Simulation summary

Calculations on Cd₄SnS₃Te₂ in I4mm (at 1 GPa) with PBE yield a D(E) averaged from about 0.2 eV below to about 0.2 eV above EF of 0.168 states/eV per atom.